DFT results

Compound & Symmetry & Case & Functional & Remark & Conduction-band effective mass [m₀] \\
\hline
Pb5CdSe3Te3 & P3m1 & -3% biaxial strain in the (11-20) plane & HSE06 & doubtful & 0.19 \\
As3 B7 Sb4 & R3 & -3.6% biaxial strain in the (0001) plane, other dimensions held & r²SCAN & - & 0.33 \\